Simulation summary

r2SCAN run on B substituting for Si at the coincidence interface of C54 TiSi2(001) with N-terminated wurtzite AlN(000-1), substituting for Si 0.8 Å from the interface plane, one solute atom per 0.79 nm², matched at 4:9 surface cells, rotated by 0.1°, AlN strained by 2.5% and 1.9%, with a the shortest axis and c the longest (remark: not checked against measurements; an idealized interface, with no sites tried inside the AlN; a lower, rearranged form isn't counted) finished: segregation energy from a substitutional site in bulk TiSi2 (negative if bound) = -0.99 eV
r2SCAN run on substitutional W_Si at the coincidence-site interface of C54-structure TiSi2(001) with 3C-SiC(111) terminated by Si, replacing Si at a distance of 0.7 Å from the interface plane, one solute per 0.59 nm², 3:7 surface-cell ratio, relative rotation 10.7°, SiC under 1.6% and 1% strain, lattice constants a < b < c (remark: not checked against measurements; an idealized interface, with no sites tried inside the SiC; the solute relaxes over 1 Å off that site) finished: segregation energy from a substitutional site in bulk TiSi2 (negative if bound) = -1.15 eV
r2SCAN+rVV10 run on Co substituting for Ti at the coincidence interface of C54 TiSi2(001) with two sheets of graphene, one solute atom per 0.59 nm², matched at 1:4 surface cells, rotated by 0.1°, graphene strained by -2.8% and -3.4%, with a the shortest axis and c the longest (remark: not checked against measurements; an idealized interface, with no sites tried inside the graphene) finished: segregation energy from a substitutional site in bulk TiSi2 (negative if bound) (most stable site) = -1.19 eV